Computed values

DFT (r2SCAN) gives Al3PAsSb (P3m1, trigonal) a direction-averaged hole mass m_h (harmonic mean) of 0.267 m_e.

DFT (r2SCAN) predicts that AgCuAl2S2Te2 (C2, monoclinic) has a direction-averaged hole mass m_h (harmonic mean) of 0.765 m_e.